| Compound | System | Theory | Remark | Result |
|---|---|---|---|---|
| the gas-phase dissociative ionization e⁻ + Ta(SiH3)Cl4 → Ta(SiH3)Cl3 + Cl⁺ + 2 e⁻ | - | ωB97M-V//ωB97X-D3(BJ) | not checked against measurements | thermodynamic threshold (T = 0 K) 16.78 eV |
| gas-phase dissociative electron attachment e⁻ + Si2 → Si⁻ + Si | parent molecule: disilicon | B2GP-PLYP-D3(BJ)//ωB97X-D3(BJ) | not checked against measurements | thermodynamic threshold (T = 0 K) 1.95 eV |
| reaction OsBr2(g) + e⁻ → OsBr⁺(g) + Br⁻(g) + e⁻ | - | r2SCAN-D4//ωB97X-D3(BJ) | not checked against measurements | thermodynamic threshold (T = 0 K) 8.55 eV |
| 4H-silicon carbide | silicon on the carbon site adjacent to chlorine replacing carbon, 4H polytype, charge +3, C1 symmetry, local vibrational mode: the 2nd highest of 2, in a phonon gap | RPBE at r2SCAN's lattice | its lab check passed, but had no case like this | harmonic vibrational frequency 677 cm-1 |